First-principles data

crystal & case & functional & remark & result \\
\hline
solid Cd(tmeda)(C8H4F3O2S)2 (C8H4F3O2S has SMILES O=C(C=C([O-])C(F)(F)F)c1cccs1) & molecular solid, P21/c, 4 f.u. per primitive cell & r2SCAN+rVV10//rev-vdW-DF2 & the same calculation in rev-vdW-DF2 missed its lab check on differences between like compounds & static sublimation energy (no vibrations) 201.6 kJ/mol; sublimation enthalpy at 298 K (estimated as the static energy minus 2RT) 196.7 kJ/mol \\
solid C18H45B3N6 (SMILES CC(C)N(B1NB(N(C(C)C)C(C)C)NB(N(C(C)C)C(C)C)N1)C(C)C) & molecular crystal (Cc, 2 f.u. per primitive cell) & r2SCAN+rVV10//rev-vdW-DF2 & the same calculation in rev-vdW-DF2 missed its lab check on differences between like compounds & static sublimation energy (no vibrations) 140.7 kJ/mol; sublimation enthalpy at 298 K 138.4 kJ/mol \\
solid Fe(C7H9O2)3 (C7H9O2 has SMILES CC(=O)C1=C([O-])CCC1) & molecular crystal, space group P21/c, 4 formula units per primitive cell, hypothetical packing copied from the Al analogue & r2SCAN+rVV10//rev-vdW-DF2 & the same calculation in rev-vdW-DF2 missed its lab check on differences between like compounds & static sublimation energy (no vibrations) 199.7 kJ/mol; sublimation enthalpy at 298 K (estimated as the static energy minus 2RT) 194.7 kJ/mol \\
solid Os(C5Me5)(C6H9O) (C6H9O has SMILES C=C(C)C=C(C)[O-]) & molecular crystal (space group P212121, 4 formula units/primitive cell), hypothetical packing transplanted from the Ru analogue & r2SCAN-D4//rev-vdW-DF2 & the same calculation in rev-vdW-DF2 missed its lab check on differences between like compounds & static sublimation energy (no vibrations) 104.1 kJ/mol; sublimation enthalpy at 298 K (estimated as the static energy minus 2RT) 99.2 kJ/mol; D4 dispersion part of the static sublimation energy 66.1 kJ/mol \\
solid Ni(thd)2(C7H18N2) (C7H18N2 has SMILES CN(C)CCCN(C)C) & molecular crystal, space group P21/c, 4 formula units per primitive cell, an ordered model of a disordered crystal & r2SCAN-D4//rev-vdW-DF2 & the same calculation in rev-vdW-DF2 missed its lab check on differences between like compounds & static sublimation energy (no vibrations) 130.0 kJ/mol; sublimation enthalpy at 298 K (estimated as the static energy minus 2RT) 125.0 kJ/mol; D4 dispersion part of the static sublimation energy 98.7 kJ/mol \\
solid Ru(thd)3 & molecular crystal, space group C2/c, 4 formula units per primitive cell, hypothetical packing copied from the Sc analogue, an ordered model of a disordered crystal & r2SCAN-D4//rev-vdW-DF2 & the same calculation in rev-vdW-DF2 missed its lab check on differences between like compounds & static sublimation energy (no vibrations) 133.4 kJ/mol; sublimation enthalpy at 298 K (estimated as the static energy minus 2RT) 128.5 kJ/mol; D4 dispersion part of the static sublimation energy 106.2 kJ/mol \\
solid Co(C6H12N3OS)3 (C6H12N3OS has SMILES CN(C)C(=O)N=C([S-])N(C)C) & molecular crystal, space group P21/c, 4 formula units per primitive cell & rev-vdW-DF2 & this method missed its lab check on differences between like compounds; this functional's sublimation energies depend on the pseudopotentials & static sublimation energy (no vibrations) 212.9 kJ/mol; sublimation enthalpy at 298 K (estimated as the static energy minus 2RT) 207.9 kJ/mol; energy to separate the crystal into unrelaxed molecules 228.7 kJ/mol; energy change of a free molecule on relaxing from its shape in the crystal -15.8 kJ/mol \\
sublimation Cu4(C6H14PSe2)4(s) → Cu4(C6H14PSe2)4(g) (C6H14PSe2 has SMILES CC(C)P(=[Se])([Se-])C(C)C) & molecular solid, P21/c, 4 f.u. per primitive cell & rev-vdW-DF2 & this method missed its lab check on differences between like compounds; this functional's sublimation energies depend on the pseudopotentials & static sublimation energy (no vibrations) 234.6 kJ/mol; sublimation enthalpy at 298 K (estimated as the static energy minus 2RT) 229.7 kJ/mol; energy to separate the crystal into unrelaxed molecules 250.9 kJ/mol; energy change of a free molecule on relaxing from its shape in the crystal -16.3 kJ/mol \\